DFT results

When trigonal GaB2NP2 (#156) is calculated with SOGGA, the bulk modulus is 171 GPa.
We ran GGA-PBEsol on LaSr3Pd (I4mm) and found that its bulk modulus is 18 GPa.
We ran SevenNet-0 (machine-learned potential) on monoclinic SrO6Br2 (#15) and found that its bulk modulus is 26 GPa.
When Ba2ReNiO6 (Fm-3m) is calculated with GGA-PBEsol, the bulk modulus is 132 GPa.
We ran SevenNet-l3i5 (machine-learned potential) on tetragonal CrMoO6 (#123) and found that its bulk modulus is 155 GPa.
When La4Pb3 (R-3) is calculated with GGA-PBEsol, the bulk modulus is 45 GPa.
We ran SevenNet-0 (machine-learned potential) on tetragonal Pt4Zn3Al (#139) and found that its bulk modulus is 171 GPa.
We ran MACE-MPA-0+D3(BJ) (machine-learned potential) on HT-CuCN (on the lattice of AgCN) and found that its bulk modulus is 14 GPa.
When tetragonal Sc4ZrAg5 (#123) is calculated with r²SCAN, the bulk modulus is 93 GPa.
When monoclinic Ni2Cu3Au3 (#10) is calculated with EAM (force field), the bulk modulus is 124 GPa.
When Ba2AuO2I (R-3m) is calculated with MACE-MPA-0 (machine-learned potential), the bulk modulus is 39 GPa.
When La3Se4 (R-3m) is calculated with r2SCAN+rVV10, the bulk modulus is 33 GPa.